[VO2(C3H4O4)(H2O)3]⁺(aq), octahedral, singlet, ligand bound by 1 carboxyl O, protonated at carboxyl O ×2; ligand, in any protonation state: malonate / B3LYP-D4/C-PCM with 12 explicit outer waters / mean length of the V–O bonds to the ligand's carboxyl donors: 2.282 Å / mean distance from vanadium to its oxo oxygen atoms: 1.614 Å / average vanadium–water bond length: 2.098 Å / count of donated hydrogen bonds to outer-sphere water: 6 / number of hydrogen bonds donated to the solute by outer-shell water molecules: 4